Computed values

1. gaseous WF3(NH2)⁻, doublet, anion of: amidotrifluorotungsten: ωB97X-D3(BJ) minimum center–ligand bond length r(W–F) 1.926 angstrom, maximum W–F distance (central atom to ligand) 1.941 angstrom, r(W-N) 1.963 angstrom, θ_min(F–W–F) 93 °, θ_max(F–W–F) 173 °, smallest fluorine–tungsten–nitrogen angle 88 °